First-principles data

With r²SCAN+rVV10, we obtain for K₂Sc₂Sb₂O (I4/mmm) an average atomic basin volume of potassium from Bader analysis of 22.5 Å³, an average atomic basin volume of scandium from Bader analysis of 11.3 Å³, an average atomic basin volume of antimony from Bader analysis of 48.2 Å³ and an average atomic basin volume of oxygen from Bader analysis of 15.7 Å³.
Calculations on La₂PBr₂ (P3̄m1) with r²SCAN+rVV10 yield an average atomic basin volume of lanthanum from Bader analysis of 22.9 Å³, an average atomic basin volume of phosphorus from Bader analysis of 32.1 Å³ and an average atomic basin volume of bromine from Bader analysis of 39.1 Å³.